DFT results

## Mg4SbTe2I (I-42m)
r²SCAN+rVV10 results
shear modulus: 11 GPa
Young's modulus: 29 GPa

## CaTe (P63/mmc)
DFT-r2SCAN results
shear modulus: 25 GPa
Young's modulus: 63 GPa